{"formula": "cubic cadmium telluride (100)/trigonal AgScSe2(10-10) interface", "xc": "r²SCAN+rVV10 with HSE06 band edges", "valence band offset of CdTe with respect to AgScSe2 [eV]": -0.109, "conduction band offset of CdTe with respect to AgScSe2 [eV]": -0.168}
{"formula": "I4/mmm SrO2(001) on P21/c Mg3P2O8(011)", "xc": "r²SCAN+rVV10 with HSE06 band edges", "valence band offset of SrO2 with respect to Mg3P2O8 [eV]": 2.26, "conduction band offset of SrO2 with respect to Mg3P2O8 [eV]": -0.275}
{"formula": "orthorhombic calcium bromide (110)/cubic silicon(110) interface, lattice match 2", "xc": "r²SCAN+rVV10 with HSE06 band edges", "valence band offset of CaBr2 with respect to Si [eV]": -2.35, "conduction band offset of CaBr2 with respect to Si [eV]": 2.42}
{"formula": "tetragonal calcium hydride bromide (001)/tetragonal copper gallium diselenide (101) interface, lattice match 2", "xc": "r²SCAN+rVV10 with HSE06 band edges", "valence band offset of CaHBr with respect to CuGaSe2 [eV]": -1.93, "conduction band offset of CaHBr with respect to CuGaSe2 [eV]": 1.86}
{"formula": "orthorhombic silver sulfate (111)/cubic magnesium oxide (100) interface", "xc": "r²SCAN+rVV10 with HSE06 band edges", "valence band offset of Ag2SO4 with respect to MgO [eV]": -0.0835, "conduction band offset of Ag2SO4 with respect to MgO [eV]": -3.61}
{"formula": "R-3m RbSmSe2(10-14) on Cmc21 Si2N2O(010)", "xc": "r²SCAN+rVV10 with HSE06 band edges", "remark": "4f levels left out", "valence band offset of RbSmSe2 with respect to Si2N2O [eV]": 0.932, "conduction band offset of RbSmSe2 with respect to Si2N2O [eV]": -3.21}
{"formula": "P3121 GaPO4(0001) on P-3m1 CaMg2Bi2(10-11), fit 2", "xc": "r²SCAN+rVV10 with HSE06 band edges", "valence band offset of GaPO4 with respect to CaMg2Bi2 [eV]": -5.62, "conduction band offset of GaPO4 with respect to CaMg2Bi2 [eV]": 0.525}
{"formula": "cubic TiPtSn(110)/orthorhombic Na2PtO2(001) interface", "xc": "r²SCAN+rVV10 with HSE06 band edges", "valence band offset of TiPtSn with respect to Na2PtO2 [eV]": 1.80, "conduction band offset of TiPtSn with respect to Na2PtO2 [eV]": -0.183}
{"formula": "orthorhombic cesium sulfide (101)/tetragonal La2Pd2O5(100) interface", "xc": "r²SCAN+rVV10 with HSE06 band edges", "valence band offset of Cs2S with respect to La2Pd2O5 [eV]": 1.22, "conduction band offset of Cs2S with respect to La2Pd2O5 [eV]": 1.58}
{"formula": "Pm-3m CsBr(110) on P-4m2 Si3Ge(110) [diamond structure (100)], fit 2", "xc": "r²SCAN+rVV10 with HSE06 band edges", "valence band offset of CsBr with respect to Si3Ge [eV]": -2.01, "conduction band offset of CsBr with respect to Si3Ge [eV]": 2.73}
{"formula": "cubic potassium bromide (100)/orthorhombic Rb2P3(001) interface", "xc": "r²SCAN+rVV10 with HSE06 band edges", "valence band offset of KBr with respect to Rb2P3 [eV]": -4.81, "conduction band offset of KBr with respect to Rb2P3 [eV]": -0.647}
{"formula": "cubic beryllium telluride (110)/rhombohedral barium titanate (11-20) interface, lattice match 2", "xc": "r²SCAN+rVV10 with HSE06 band edges", "valence band offset of BeTe with respect to BaTiO3 [eV]": 3.22, "conduction band offset of BeTe with respect to BaTiO3 [eV]": 1.94}
{"formula": "rhombohedral RbLuSe2(10-14)/orthorhombic Zn2PN3(100) interface", "xc": "r²SCAN+rVV10 with HSE06 band edges", "valence band offset of RbLuSe2 with respect to Zn2PN3 [eV]": 0.650, "conduction band offset of RbLuSe2 with respect to Zn2PN3 [eV]": -0.907}
{"formula": "Pnma MoO3(100) on Pca21 PtGeSe(010)", "xc": "r²SCAN+rVV10 with HSE06 band edges", "valence band offset of MoO3 with respect to PtGeSe [eV]": -2.36, "conduction band offset of MoO3 with respect to PtGeSe [eV]": -0.0563}
{"formula": "P4/nmm LaSF(101) on P-3m1 La2O2S(01-11), fit 2", "xc": "r²SCAN+rVV10 with HSE06 band edges", "valence band offset of LaSF with respect to La2O2S [eV]": 0.0295, "conduction band offset of LaSF with respect to La2O2S [eV]": -1.70}
{"formula": "cubic aluminum phosphide (100)/tetragonal AlInAs2(001) [zincblende (100)] interface", "xc": "r²SCAN+rVV10 with HSE06 band edges", "valence band offset of AlP with respect to AlInAs2 [eV]": -0.434, "conduction band offset of AlP with respect to AlInAs2 [eV]": 0.433}